DFT results

| formula | symmetry | theory | result |
|---|---|---|---|
| Zr3NbCdAl2 | Pmmm | DFT-r2SCAN | magnetization M 0.00 μB per atom |
| Eu₂H₂(BH₄)Br | Pmm2, orthorhombic | r2SCAN+U, with Eu²⁺ and U = 5 eV | r2SCAN+U energy of the lowest unoccupied 4f state 11.3 eV; position of the highest occupied 4f level (r2SCAN+U) 0.9 eV |
| ScMoF₆ | P4/mmm, tetragonal | DFT-PBE | volume per atom 17.0 Å³ per atom |
| NiCr₂GeO₆ | R3, rhombohedral | r2SCAN+U | magnetization M 0.40 μB per atom |
| thallium(I) bromide | I4₁md, tetragonal | rev-vdW-DF2 | magnetization M 0.00 μB per atom |
| double perovskite cesium sodium bismuth chloride | - | r2SCAN+rVV10 | shear modulus 13 GPa; elastic modulus 33 GPa |
| Sc₂TcO₅ | P4₂/m, tetragonal | DFT-r2SCAN | formation energy from the elements -2.98 eV atom⁻¹ |
| V3O7 | C2 | DFT-r2SCAN | calculated Eg^dir 0.81 eV |
| CaO₂H₂ | Pmn2₁, orthorhombic | DFT-PBE | magnetization M 0.00 μB per atom |
| ordered Sc₀.₅Al₀.₅N | P3m1, trigonal | r2SCAN+rVV10 | calculated density 3.70 g/cm^3; energy relative to the most stable decomposition products 220 meV per atom; cohesive energy Ec 6.14 eV atom⁻¹ |
| Rb₂MnCl₆ | P3̄m1, trigonal | DFT-PBE | calculated density 2.67 g/cm^3; energy relative to the most stable decomposition products 33 meV per atom; cohesive energy Ec 3.01 eV atom⁻¹ |
| TlBe₂F₅ | P321, trigonal | r2SCAN+rVV10 | formation energy from the elements -3.14 eV atom⁻¹ |